Computed values

zinc-blende InP (F-43m), Bi on P's site by DD-RSH-CAM => shortest Bi–In separation, defect charge +1 2.77 Å, Bi off-site displacement, q = +1 0.03 Å, shortest Bi–In separation, defect charge 0 2.75 Å, Bi off-site displacement, q = 0 0.01 Å